At the r²SCAN level, TiTaMo6 (P4/mmm) shows a plasma frequency of 6.98 eV, a rms Fermi velocity of 7.48 ×10⁵ m/s, a resistivity times mean free path of 8.03 ×10⁻¹⁶ Ω m², a lowest plasma frequency of 6.86 eV, a highest plasma frequency of 7.22 eV and a resistivity times mean free path along best axis of 7.70 ×10⁻¹⁶ Ω m². According to r²SCAN, ZrPd₂Zn₂ (C2/m, No. 12) has a plasma frequency of 4.36 eV, a rms Fermi velocity of 5.16 ×10⁵ m/s, a resistivity times mean free path of 14.4 ×10⁻¹⁶ Ω m², a lowest plasma frequency of 3.64 eV, a highest plasma frequency of 5.02 eV and a resistivity times mean free path along best axis of 10.8 ×10⁻¹⁶ Ω m².